Simulation summary

Q: What does r2SCAN+rVV10 give for a short-circuited W(110)/ZrO₂(001)/W(110) capacitor with a polar Pca2_1 film (10 cation planes thick, bcc W strained to fit the film, abrupt single-domain model, polarization counted from cubic fluorite, at the interface that the polarization points toward) (remark: not checked against measurements)?
A: The number of contacts from film O to electrode W, normalized by interface area is 8.8 per nm², the minimum distance between O in the film and W in the electrode is 2.01 Å, the mean contact distance between the film's oxygen and the electrode's tungsten atoms is 2.08 Å, the number of contacts from film Zr to electrode W, normalized by interface area is 28.8 per nm², the minimum distance between Zr in the film and W in the electrode is 2.84 Å and the mean contact distance between the film's zirconium and the electrode's tungsten atoms is 3.26 Å.